First-principles data

A two-dimensional (2D) nanosheet of SnGeBi4Te8 was studied in DFT-PBE, where its ionization energy equals 4.97 eV.

Within RPBE, a two-dimensional (2D) nanosheet of Sc2Se2Te (same cell size and shape as Ga2Se2Te) is found to have an ionization energy of 5.26 eV.

Within MS2, a two-dimensional (2D) nanosheet of InSe (both in-plane lattice constants changed by -1.5%) is found to have an ionization energy of 6.27 eV.

A two-dimensional (2D) nanosheet of Ga2In4Se5S was studied in PBE+D3 (remark: doubtful), where its ionization energy equals 5.78 eV.